DFT results

Task: estimate the HSE06 result for a neutral Pd-on-Au antisite in Sc4PdAu2Ga (space group R-3m) (32-atom cell).
Answer: DOS near E_F (about ±0.4 eV) 0.489 states/eV per atom

Q: What does PBEsol give for the (11-20) surface of Mn3Co3Si2 (space group R3m) (5.9 Å film) (remark: doubtful: the cells may be in different spin or electronic states, so their differences needn't come from the stated change)?
A: The surface energy per unit area is 2.49 J/m².